Crystal  Space group  Case  Theory  Volume per atom [Å³ per atom]
AlPSi  P3m1, #156  under biaxial strain of -1.5% in the (0001) plane  DFT-PBEsol  20.0